GGA-PBE run on tetragonal InCuGeS4 (I-4, no. 82), (001)-plane biaxial strain: +2.4%, cell clamped out of plane finished: mean nearest-neighbor separation = 2.321 angstrom, minimum first-shell distance around In = 2.534 angstrom, largest In–ligand distance in the first coordination shell = 2.534 angstrom
r²SCAN run on ordered GaTe0.5Se0.5, sheet, uniaxially strained in-plane by +2%, normal to a shortest lattice vector, remaining dimensions unchanged finished: mean nearest-neighbor separation = 2.509 angstrom, z_max − z_min of the atomic positions = 4.809 angstrom, minimum first-shell distance around Te = 2.636 angstrom, largest Te–ligand distance in the first coordination shell = 2.646 angstrom
DFT-LDA run on tetragonal CdBaPF (P4/nmm, no. 129), (001)-plane biaxial strain: +4.5%, cell clamped out of plane finished: mean nearest-neighbor separation = 2.675 angstrom, minimum first-shell distance around Cd = 2.714 angstrom, largest Cd–ligand distance in the first coordination shell = 3.143 angstrom
GGA-PBE run on Ga6Te3Se2S, sheet, uniaxial strain ε_xx = +3%, x ∥ shortest lattice vector finished: mean nearest-neighbor separation = 2.522 angstrom, z_max − z_min of the atomic positions = 4.912 angstrom, minimum first-shell distance around Te = 2.660 angstrom, largest Te–ligand distance in the first coordination shell = 2.675 angstrom, lateral strain ε_lat (in-plane) = -0.569 %
r²SCAN run on CdZn2HgSe2Te2 (Cmm2), +2.25% shear strain between [010] and [100] finished: mean nearest-neighbor separation = 2.584 angstrom, minimum first-shell distance around Cd = 2.658 angstrom, largest Cd–ligand distance in the first coordination shell = 2.810 angstrom
GGA-PBEsol run on orthorhombic CuNiCo (Imm2, no. 44), shear strain of +3.6% between the [010] and [100] directions finished: mean nearest-neighbor separation = 2.433 angstrom, minimum first-shell distance around Cu = 2.449 angstrom, largest Cu–ligand distance in the first coordination shell = 2.519 angstrom
r²SCAN run on brookite (titania), shear strain of +3.6% between the [010] and [001] directions finished: mean nearest-neighbor separation = 1.887 angstrom, minimum first-shell distance around O = 1.869 angstrom, largest O–ligand distance in the first coordination shell = 2.107 angstrom
GGA-PBEsol run on rhombohedral Sn5Si9 (R3m, no. 160), using the Ge5Si9 cell parameters finished: mean nearest-neighbor separation = 2.341 angstrom, average of the 4 shortest interatomic distances from the Sn site = 2.429 angstrom
DFT-LDA run on rhombohedral ZrWC2 (R-3m, no. 166), using the WTiC2 cell parameters finished: mean nearest-neighbor separation = 2.124 angstrom, average of the 6 shortest interatomic distances from the Zr site = 2.191 angstrom
GGA-PBE run on rhombohedral ordered AlP0.75As0.25 (R3m, no. 160), under uniaxial strain of -3% in the [1-100] direction, other dimensions fixed finished: mean nearest-neighbor separation = 2.366 angstrom, minimum first-shell distance around P = 2.359 angstrom, largest P–ligand distance in the first coordination shell = 2.378 angstrom
GGA-PBEsol run on CuGa2Al3O8 (Cm), +1.12% shear strain between [001] and [010] finished: mean nearest-neighbor separation = 1.828 angstrom, minimum first-shell distance around Ga = 1.802 angstrom, largest Ga–ligand distance in the first coordination shell = 1.890 angstrom
GGA-PBE run on monoclinic VO2 (vanadium(IV) oxide) (P21/c, no. 14), using the HfO2 cell parameters finished: mean nearest-neighbor separation = 1.812 angstrom, average of the 7 shortest interatomic distances from the V site = 2.221 angstrom